Calculated properties

Crystal & Symmetry & System & Functional & Calculated band gap [eV] \\
\hline
Ca$_2$PdNiZn & Imm2 & under biaxial strain of -1.5% in the (001) plane & DFT-HSE06 & 0.0 \\
Sc2HfO5 & C2/c & on the lattice of Lu2HfO5 & PBE0+SOC & 6.3 \\
L12 NbZn3 & Pm-3m & - & DFT-HSE06 & 0.0 \\
Pd$_3$Se$_2$ & R32 & at a pressure of 7.5 GPa & HSEsol & 0.0 \\